| formula | space group | method | result | experiment |
|---|---|---|---|---|
| Ni2Cr2Se5 | P3 | r²SCAN+rVV10 | density 6.26 g/cm³; energy above competing phases 14 meV/atom; cohesive energy 4.03 eV/atom; states at Fermi level 0.17 per eV per atom | - |
| monoclinic Al₂Te₃ | Cc | r²SCAN+rVV10 | density 4.55 g/cm³; cohesive energy 3.52 eV/atom | Al2Te3 (disordered-vacancy wurtzite type, P63mc): density = 4.54 g/cm³; Al2Te3 (phase not stated): cohesive energy = 3.36 eV per atom (heats of formation) |
| SrCa2BiN3 | I-42m | r2SCAN | density 5.25 g/cm³; energy above competing phases 126 meV/atom; cohesive energy 3.97 eV/atom | - |
| triclinic Se₅V₃ | P1̄ | r²SCAN+rVV10 | density 5.70 g/cm³; energy above competing phases 6 meV/atom; cohesive energy 4.50 eV/atom; states at Fermi level 0.26 per eV per atom | - |